3C-SiC (F-43m), Pb on C's site, charge +3, 3 unpaired electrons, no free-carrier scattering, 1e20 defects/cm³ / PBEsol (partly with r²SCAN force constants) + T-matrix and Boltzmann transport (remark: the same calculation in r2SCAN missed its lab check on dopants that give free carriers; the defect's scattering is probably a little low; leaves out scattering by the defect's spin or reorientation; from a small supercell, whose images affect the defect strongly) / average phonon-defect relaxation rate 1/τ at 2 THz, force-constant change only: 0.34 ns⁻¹ / average phonon-defect relaxation rate 1/τ at 3 THz, force-constant change only: 1.9 ns⁻¹ / average phonon-defect relaxation rate 1/τ at 4 THz, force-constant change only: 7.7 ns⁻¹ / average phonon-defect relaxation rate 1/τ at 6 THz, force-constant change only: 230 ns⁻¹ / average phonon-defect relaxation rate 1/τ at 8 THz, force-constant change only: 170 ns⁻¹ / average phonon-defect relaxation rate 1/τ at 12 THz, force-constant change only: 150 ns⁻¹